Calculated properties

pristine monoclinic HfO2(-111), surface O atom (bonded to 2 Hf, and to Si of the adsorbate; 0.1 Å above the adsorbate-free surface's top heavy atom) beside reacted SiMe3F (split into C3H9Si (on O) and F (on Hf)), coverage = 0.76/nm2
functional: r²SCAN on r²SCAN+rVV10 geometries
remark: other products may be lower
ground-state QTAIM charge of O: -1.49 e
Bader atomic charge q(O) in the core-hole final state, hole charge counted: -0.88 e